DFT results

PBEsol predicts that ruthenium replacing chromium in CrIr3 in Pm-3m, no. 221 (1 out of 8) has a near-Fermi-level density of states (DOS, window half-width ≈ 0.4 eV) of 0.797 states/eV per atom, a spin polarisation near the Fermi level of 24.43 % and a maximum spin magnetic moment on a single atom of 1.781 μ_B.
HSE06 gives Au substituting for Ni in Rh3NiZn4 in P4/mmm (1 in 4) a near-Fermi-level density of states (DOS, window half-width ≈ 0.4 eV) of 0.312 states/eV per atom.
PBEsol predicts that silver replacing nickel (site 3 of 5) in Pt3Ni5 in R3m, no. 160 (5% Ag doping) has a near-Fermi-level density of states (DOS, window half-width ≈ 0.4 eV) of 1.450 states/eV per atom, a spin polarisation near the Fermi level of -54.80 % and a maximum spin magnetic moment on a single atom of 0.807 μ_B.
PBEsol gives aluminum replacing silicon (6-fold site) in Yb3Cu4Si4 in C2/m, no. 12 (1 out of 12) (remark: doubtful: two programs disagree under PBEsol) a near-Fermi-level density of states (DOS, window half-width ≈ 0.4 eV) of 3.352 states/eV per atom.
r²SCAN predicts that antimony replacing tellurium in Hf3S3Se2Te in P3m1, no. 156 (1 out of 4) has a near-Fermi-level density of states (DOS, window half-width ≈ 0.4 eV) of 0.152 states/eV per atom.
PBEsol gives a neutral silver-on-platinum antisite defect in Mo9Pt2Ag in P2/m, no. 10 (calculated in a cell of 24 atoms) a near-Fermi-level density of states (DOS, window half-width ≈ 0.4 eV) of 0.748 states/eV per atom.
HSE06+D3(BJ) predicts that bismuth replacing selenium (site 2 of 4) in TaMo4S6Se4 in Cm, no. 8 (1 out of 8) has a near-Fermi-level density of states (DOS, window half-width ≈ 0.4 eV) of 0.173 states/eV per atom.
r²SCAN+SOC predicts that TaMo3 in Immm has a near-Fermi-level density of states (DOS, window half-width ≈ 0.4 eV) of 0.479 states/eV per atom.